Computed values

## sinoite (disilicon dinitride oxide), P at the Si position (PSi), charge state +1, C1 symmetry
r2SCAN meta-GGA results
P–O bond length at the defect: 1.562 Å
total magnetic moment (spin contribution): 0 μ_B